Compound & Space group & Case & Functional & Remark & Smallest-magnitude principal value of the ¹⁷O hyperfine tensor [MHz] & ¹⁷O HFC principal value A$_{ii}$ (second largest in magnitude) [MHz] & ¹⁷O principal hyperfine coupling constant (largest in magnitude) [MHz] & Core-polarization contribution to the ¹⁷O isotropic hyperfine coupling constant [MHz] \\
\hline
monoclinic hafnium dioxide & - & Sn at the Hf position adjacent to Lu at the Hf position (Sn$_{Hf}$–Lu$_{Hf}$), charge +1, spin 1, about C1 symmetry, nucleus: O with 3 Hf at 2.05 to 2.21 Å, 2.58 Å from the atom with the most spin & HSE06 hybrid DFT & - & -0.37 & -0.67 & -25.9 & 7.16 \\
alpha-aluminium oxide & - & vacancy on the Al sublattice adjacent to Y at the Al position (V$_{Al}$–Y$_{Al}$), charge 0, spin 1/2, about C1 symmetry, nucleus: O with 4 Al at 1.84 to 2.01 Å, 2.51 Å from the atom with the most spin & HSE06 hybrid DFT & a lower, rearranged state exists & 1.64 & 1.71 & -45.9 & 13.0 \\
β-Ga2O3 & C2/m & Be on Ga's site next to Hf on Ga's site, charge +1, spin 1/2, on the Ga site with 4 O at a mean 1.84 Å and the Ga site with 6 O at a mean 2.00 Å, about C1 symmetry, nucleus: O with 1 Be at 1.87 Å and 2 Ga at 2.11 Å, with the most spin & HSE06 hybrid DFT & - & 80.1 & 81.1 & -319 & 114 \\
monoclinic zirconium oxide & P2$_{1}$/c, #14 & Ge at the Zr position adjacent to Cl at the O position (Ge$_{Zr}$–Cl$_{O}$), charge 0, spin 1/2, on the O site with 3 Zr at a mean 2.09 Å, about C1 symmetry, nucleus: O with 1 Ge at 1.99 Å and 2 Zr at 2.09 Å, 1.99 Å from the atom with the most spin & HSE06 hybrid DFT & this charge is never the stable one & -12.9 & -13.1 & -37.5 & 6.46 \\